HSE06 predicts that Fr3CsBr4Cl4 [Amm2] has a cell parameter a of 7.020 Å, a cell parameter along the b axis of 7.020 Å, a cell length c of 22.28 Å, a crystallographic density Dx of 3.821 g/cm³ and an average nearest-neighbor distance ⟨dNN⟩ of 2.930 Å.